With r²SCAN+rVV10, we obtain for BaIr2In3 (Cmcm) an E_form of -0.40 eV per atom.